First-principles data

| crystal | space group | system | method | remark | result |
|---|---|---|---|---|---|
| Ag₄Al₃ | R3, rhombohedral | neutral Al antisite on the Ag site (Al_Ag) (site 1 of 2), simulation box of 28 atoms | HSE06 hybrid DFT | - | electronic density of states near the Fermi level (within about 0.4 eV) 0.276 states/eV per atom |
| V₂GaC | P6₃/mmc, hexagonal | Mg-for-vanadium substitution (Mg_V), 1 of 16 replaced | r2SCAN+rVV10 | - | electronic density of states near the Fermi level (within about 0.4 eV) 0.528 states/eV per atom |
| Y5SnTe4 | I4/m | neutral Y vacancy (next to 2 Sn and 4 Te), 30-atom cell | HSE06 hybrid DFT | - | electronic density of states near the Fermi level (within about 0.4 eV) 0.341 states/eV per atom |
| δ-AuSn | P63/mmc | Zn substituting for Au, 1 in 16 | SG4 | - | electronic density of states near the Fermi level (within about 0.4 eV) 0.341 states/eV per atom |
| Fe₄Pt₄Pd₂Mn₅Ni | P2/m, monoclinic | - | HSE06 hybrid DFT | not the ground state | electronic density of states near the Fermi level (within about 0.4 eV) 0.262 states/eV per atom; near-EF spin polarization -24.71 %; largest local magnetic moment (spin contribution) 4.213 Bohr magnetons |
| TiTa₂Nb₃Ru₆ | I4mm, tetragonal | - | MS0 | doubtful: the average over energy may be far from the value at the Fermi level itself, and can even change the other way | electronic density of states near the Fermi level (within about 0.4 eV) 0.714 states/eV per atom |
| Pt₃GaO₈ | R-3m, rhombohedral | Si-for-Ga substitution (Si_Ga), 1 of 4 replaced | BEEF-vdW | - | electronic density of states near the Fermi level (within about 0.4 eV) 0.550 states/eV per atom |
| VNiP | P-62m, hexagonal | Ag-for-Ni substitution (Ag_Ni), 1 of 9 replaced | r2SCAN meta-GGA | doubtful: the average over energy may be far from the value at the Fermi level itself, and can even change the other way | electronic density of states near the Fermi level (within about 0.4 eV) 0.862 states/eV per atom |